Computed values

As2O5 [P63/mmc, hexagonal] | HSE06+D3 | mass per unit volume 3.194 g/cm3 | mean nearest-neighbor separation 1.614 Å | lattice constant a 5.522 Å | c lattice constant 9.051 Å | mean distance between the As site and its first-shell neighbors 1.616 Å [experiment: As2O5 (amorphous): density = 4.32 g/cm³ (298 K)]
intermetallic CrNi [P4/mmm, tetragonal] | PBEsol | mass per unit volume 8.564 g/cm3 | mean nearest-neighbor separation 2.412 Å | lattice constant a 2.412 Å | c lattice constant 3.689 Å | average Ni-site bond length (12 nearest neighbors) 2.479 Å
C18H10Cl2Sb2O4 [P21/c, monoclinic] | r²SCAN+D3(BJ) | mass per unit volume 2.379 g/cm3 | mean nearest-neighbor separation 1.246 Å | lattice constant a 14.99 Å | b 3.440 Å | c lattice constant 17.85 Å | interaxial angle β in the conventional cell 113.5 degrees
intermetallic Y2ZnIn [Fm-3m, cubic] | r2SCAN | mass per unit volume 6.009 g/cm3 | mean nearest-neighbor separation 3.179 Å | lattice constant a 7.342 Å | min. NN distance for In 3.179 Å
HfZrSi2As2 [P4mm] | r2SCAN | mass per unit volume 7.355 g/cm3 | mean nearest-neighbor separation 2.667 Å | lattice constant a 3.601 Å | c lattice constant 8.285 Å | average Si-site bond length (8 nearest neighbors) 2.691 Å
Ga3AsTe3 [R3m, rhombohedral] | PBEsol | mass per unit volume 6.006 g/cm3 | mean nearest-neighbor separation 2.840 Å | lattice constant a 10.01 Å | c lattice constant 6.369 Å | average Ga-site bond length (14 nearest neighbors) 3.545 Å
Pb6CdSnTe8 (lead cadmium tin telluride) [P2/m, monoclinic] | r2SCAN | mass per unit volume 7.688 g/cm3 | mean nearest-neighbor separation 3.183 Å | lattice constant a 7.919 Å | b 4.566 Å | c lattice constant 15.14 Å | interaxial angle β in the conventional cell 100.0 degrees
TiTaIrRu5 [Pmm2] | r2SCAN | mass per unit volume 13.44 g/cm3 | mean nearest-neighbor separation 2.704 Å | lattice constant a 3.852 Å | b 3.866 Å | c lattice constant 7.689 Å | average Ru-site bond length (12 nearest neighbors) 2.725 Å
Nb2PdS4 (niobium palladium sulfide) [C2/m, monoclinic] | PBEsol | mass per unit volume 5.899 g/cm3 | mean nearest-neighbor separation 2.445 Å | lattice constant a 12.79 Å | b 3.351 Å | c lattice constant 6.069 Å | interaxial angle β in the conventional cell 114.5 degrees
Hf2Ta3Bi4 [Cm] | r2SCAN | mass per unit volume 13.62 g/cm3 | mean nearest-neighbor separation 2.913 Å | lattice constant a 14.98 Å | b 3.714 Å | c lattice constant 10.50 Å | interaxial angle β in the conventional cell 133.6 degrees
intermetallic HfMoNiGa5 [Pmm2, orthorhombic] | r2SCAN | mass per unit volume 9.263 g/cm3 | mean nearest-neighbor separation 2.600 Å | lattice constant a 3.681 Å | b 3.759 Å | c lattice constant 8.831 Å | average Hf-site bond length (12 nearest neighbors) 2.862 Å
intermetallic TiPdNi4 [F-43m, cubic], uniaxial strain ε = -2.4% along [001] | r2SCAN | mass per unit volume 9.086 g/cm3 | mean nearest-neighbor separation 2.435 Å | shortest Ti–neighbor distance in the first coordination shell 2.681 Å | distance from titanium to the furthest atom in its first coordination sphere 2.848 Å | mean transverse normal strain 0.787 %
intermetallic In2Sn [Fm-3m, cubic] | r2SCAN | mass per unit volume 6.264 g/cm3 | mean nearest-neighbor separation 3.107 Å | lattice constant a 7.175 Å | average Sn-site bond length (8 nearest neighbors) 3.107 Å
Lu3Si7 [Cmmm] | r2SCAN | mass per unit volume 6.846 g/cm3 | mean nearest-neighbor separation 2.646 Å | lattice constant a 3.767 Å | b 24.42 Å | c lattice constant 3.805 Å | average Si-site bond length (12 nearest neighbors) 2.981 Å
RaNi2Bi2 [I4/mmm] | PBEsol | mass per unit volume 10.15 g/cm3 | mean nearest-neighbor separation 2.819 Å | lattice constant a 4.662 Å | c lattice constant 11.46 Å | average Ni-site bond length (4 nearest neighbors) 2.601 Å
Sr2TiSnO6 [Pmm2] | HSE06 | mass per unit volume 5.745 g/cm3 | mean nearest-neighbor separation 2.088 Å | lattice constant a 3.981 Å | b 7.919 Å | c lattice constant 4.014 Å | average Sr-site bond length (12 nearest neighbors) 2.819 Å